Calculations on the reaction MoO2(acac)2* → MoO(acac)2* + O* on Mo(110) precovered with 9.1 NH per nm² (1.75 nm² cell, acac: acetylacetonate) with harmonic transition-state theory on rev-vdW-DF2 (remark: this method missed its lab check on clean surfaces' barriers; the layer rearranges into a higher form than its reference, and a lower one may exist; the layer has a lower arrangement that the search missed; the barrier may be too high, as the path starts above the reactants' lowest state; may be too fast, as any rise to the separated fragments isn't counted) yield a log10 of the forward rate constant in s⁻¹ (200 °C) of -11.5, a log10 of the forward rate constant in s⁻¹ (300 °C) of -7.1 and a log10 of the forward rate constant in s⁻¹ (400 °C) of -4.1. With harmonic transition-state theory on RPBE//rev-vdW-DF2, we obtain for transfer of one H atom from adsorbed cyclo[C(CH2CH3)CH2CH2CH2CH] to the surface, giving cyclo[C(CH2CH3)CH2CH2CHCH]*, on the aluminum-terminated (10-11) facet of Ni2Al3 a log10 of the forward rate constant in s⁻¹ (200 °C) of 3.4, a log10 of the forward rate constant in s⁻¹ (300 °C) of 5.1, a log10 of the forward rate constant in s⁻¹ (400 °C) of 6.3, a log10 of the backward rate constant in s⁻¹ (300 °C, per site at unit coverages) of 4.7 and a log10 of the reaction probability per collision from the gas (300 °C) of -9.6. With harmonic transition-state theory on r2SCAN+rVV10//rev-vdW-DF2, we obtain for the reaction Rh(cyclo[CCH2CH2CHCHCH2CH2CH])(EtCp)* → Rh(EtCp)* + cyclo[CCH2CH2CHCHCH2CH2CH]* on Rh(100) (remark: the same calculation in rev-vdW-DF2 missed its lab check on barriers; an adsorbate's ring lies on the surface, and has nearly left its metal; a much lower path may exist; DFT didn't follow the whole path; the saddle is mainly another motion than the bond's breaking) a log10 of the forward rate constant in s⁻¹ (200 °C) of -5.1, a log10 of the forward rate constant in s⁻¹ (300 °C) of -1.9 and a log10 of the forward rate constant in s⁻¹ (400 °C) of 0.4. With harmonic transition-state theory on optB88-vdW//rev-vdW-DF2, we obtain for the reaction CH3CH2I* → CH2CH2I* + H* on Ir(111) precovered with 11.6 F per nm² (1.03 nm² cell) (remark: the same calculation in rev-vdW-DF2 missed its lab check on clean surfaces' barriers) a log10 of the forward rate constant in s⁻¹ (200 °C) of 1.4, a log10 of the forward rate constant in s⁻¹ (300 °C) of 3.2, a log10 of the forward rate constant in s⁻¹ (400 °C) of 4.4 and a log10 of the backward rate constant in s⁻¹ (300 °C, per site at unit coverages) of 4.4.